DFT results

With hybrid DFT (HSE06), we obtain for CsTlO [C2/m] a calculated energy band gap of 2.20 eV.
Calculations on Hf2AuSb3 [P-4m2] with DFT (r2SCAN) yield a calculated energy band gap of 0.00 eV.
With hybrid DFT (HSE06), we obtain for Bi25FeO39 [R3, no. 146] a calculated energy band gap of 3.32 eV.
With DFT (r2SCAN), we obtain for TiW2Ir9 [P4/mmm] a calculated energy band gap of 0.00 eV.
With hybrid DFT (HSE06), we obtain for BiIn4LiS8 [R3m, no. 160] a calculated energy band gap of 0.73 eV.
Calculations on Cu2MgS2Se2Si [C2, no. 5] with hybrid DFT (HSE06) yield a calculated energy band gap of 2.49 eV.
Calculations on Cs2Pb2Se3 [C2/c, no. 15] with r2SCAN+rVV10 yield a calculated energy band gap of 1.26 eV.
Calculations on Na2Rb2SeTe [P4mm, no. 99] with hybrid DFT (HSE06) yield a calculated energy band gap of 2.78 eV.
With hybrid DFT (HSE06), we obtain for F7OV2 [Cm, no. 8] a calculated energy band gap of 3.48 eV.
With r2SCAN+rVV10, we obtain for Cl6NaTl3 [P21/c, no. 14] a calculated energy band gap of 2.09 eV.
With hybrid DFT (HSE06), we obtain for Cl3I4Nb3S [P3m1, no. 156] a calculated energy band gap of 1.63 eV.
With hybrid DFT (HSE06), we obtain for BaCl8In2Pa [Pmmm, no. 47] a calculated energy band gap of 2.74 eV.
With hybrid DFT (HSE06), we obtain for Cr2NdO8Rb [P-3m1, no. 164] (remark: 4f levels left out) a calculated energy band gap of 4.08 eV.
Calculations on CH3CeO7S [P41, no. 76] with hybrid DFT (HSE06) yield a calculated energy band gap of 4.66 eV.
With hybrid DFT (HSE06), we obtain for Gd2GePo [R-3m, no. 166] a calculated energy band gap of 0.00 eV.
With hybrid DFT (HSE06), we obtain for Cl3FeRb [C2/c, no. 15] a calculated energy band gap of 3.62 eV.